Computed values

Crystal; Symmetry; Case; Theory; Remark; Result
elpasolite-type K2LiFeF6; -; neutral Li on the Fe site, calculated in a cell of 40 atoms; LDA+U; -; "net spin moment of the cell 13 μB; largest spin moment on one atom 3.876 μB"
IrPtTe6; R-3; Mn substituting for Ir, on 1 of 4 sublattice sites; hybrid DFT (HSE06); -; "net spin moment of the cell 3.397 μB; largest spin moment on one atom 3.827 μB"
magnesium aluminium oxide spinel; -; Y substituting for Mg, on 1 of 8 sublattice sites; PBEsol+U+SOC; doubtful; "net spin moment of the cell 0.000 μB; largest spin moment on one atom 0.000 μB"
corundum-type indium sesquioxide; -; Cu substituting for In, 25% Cu doping; mBJ; -; "net spin moment of the cell 2 μB; largest spin moment on one atom 1.104 μB"
Cu2CdGeTe4; I-42m; Cr substituting for Cu, 1 in 8; r²SCAN+rVV10; doubtful: the moment doesn't fit the electron count, so bands are partly filled on this k-mesh; "net spin moment of the cell 4.852 μB; largest spin moment on one atom 3.979 μB"
La2ScInO6; P21/c; Pb substituting for In, on 1 of 4 sublattice sites; DFT (r2SCAN); -; "net spin moment of the cell 1 μB; largest spin moment on one atom 0.157 μB"
cinnabar mercury(II) telluride; -; Mn substituting for Hg, on 1 of 12 sublattice sites; DFT (PBEsol); -; "net spin moment of the cell 5 μB; largest spin moment on one atom 4.207 μB"
Ti4Pt3NiGe4; R3m; neutral Ge-site vacancy (site 2 of 4), calculated in a cell of 36 atoms; DFT (r2SCAN); -; "net spin moment of the cell 2 μB; largest spin moment on one atom 0.258 μB"
wurtzite magnesium selenide; -; P substituting for Se, on 1 of 24 sublattice sites; r²SCAN+rVV10; -; "net spin moment of the cell 1 μB; largest spin moment on one atom 0.459 μB"
RhSn2; I4/mcm; Cr substituting for Rh, on 1 of 8 sublattice sites; DFT (PBEsol); doubtful; net spin moment of the cell 2.455 μB
MgCdSSe; Cm; neutral Mg-site vacancy (next to 1 S and 3 Se), calculated in a cell of 36 atoms; LAK; -; "net spin moment of the cell 2 μB; largest spin moment on one atom 0.328 μB"
Ga7Te10; R32; Fe substituting for Te (site 1 of 5), on 1 of 20 sublattice sites; TASK; -; "net spin moment of the cell 2 μB; largest spin moment on one atom 2.752 μB"
NiPtO3; R-3; S substituting for O, on 1 of 24 sublattice sites; r²SCAN+rVV10; not the ground state; "net spin moment of the cell 16 μB; largest spin moment on one atom 1.644 μB"
Ag3VS3Se; R3m; neutral interstitial vanadium, calculated in a cell of 32 atoms; DFT (r2SCAN); -; "net spin moment of the cell 5.004 μB; largest spin moment on one atom 2.492 μB"
monoclinic Cu2SiS3; Cc; Fe substituting for Si, 1 in 6; SOGGA; -; "net spin moment of the cell 4 μB; largest spin moment on one atom 3.138 μB"
Cs4NiAs2; R-3m; neutral Cs-site vacancy (4-fold site), calculated in a cell of 28 atoms; DFT (r2SCAN); -; "net spin moment of the cell 7.001 μB; largest spin moment on one atom 1.004 μB"